* zinc tin trioxide (ZnSnO3) (C2/m): HSE06@PBE calculated band gap Eg 2.61 eV; vs measured: ZnSnO3 (phase not stated): band gap 3.5 eV (1e+20 carriers per cm³)